Ba2Ir3Sn5 (space group Ibam) by r²SCAN => resistivity times mean free path along worst axis 37.7 ×10⁻¹⁶ Ω m²
Pd-Pt-Au compound Pd2PtAu (space group R-3m, No. 166) by r²SCAN => colour CIELAB (L*) 86, colour CIELAB (a*) 0.00, colour CIELAB (b*) 2, colour CIELAB (C*) 2
sodium actinium aluminum hydride Na2AcAlH8 (space group P2/m, No. 10) by r²SCAN => mean Bader basin volume (Na) 8.9 Å³, mean Bader basin volume (Ac) 24.9 Å³, mean Bader basin volume (Al) 4.5 Å³, mean Bader basin volume (H) 11.5 Å³
Sc-Pd-Pt compound Sc4PdPt2 (space group R-3m, No. 166) by r²SCAN => resistivity times mean free path along worst axis 20.4 ×10⁻¹⁶ Ω m²
lanthanum ruthenium silicide La2Ru5Si4 (space group Fmmm, No. 69) by HSE => calculated band gap 0.00 eV
GaNb4Te4Se4 (space group F-43m) by r2SCAN+rVV10 => formation energy -0.79 eV per atom
lead nickel fluoride PbNi2F6 (space group P-31m, No. 162) by r2SCAN+U => sizes of spin moments (with spin-orbit coupling, Ni) 1.75 μB
Ti-Ru-Ir compound Ti3RuIr2 (space group P4/mmm, No. 123) by r²SCAN => permittivity at 633 nm (ε1) 19, permittivity at 633 nm (ε2) 25
double perovskite MoMnBa2O6 (space group Fm-3m, No. 225) by r2SCAN+U => mean Bader basin volume (Ba) 21.6 Å³, mean Bader basin volume (Mn) 9.4 Å³, mean Bader basin volume (Mo) 8.2 Å³, mean Bader basin volume (O) 12.8 Å³
CaLa2Ni9 (space group R3m) by r²SCAN => bulk modulus 121 GPa
C4H4N8 (space group P2_1/c, No. 14) by r2SCAN+rVV10 => formation energy 0.30 eV per atom
Ag4InGa (space group C2/m) by r²SCAN => width of hyperbolic range 0.00 eV, mean interband ε2 from 800 to 2500 nm 30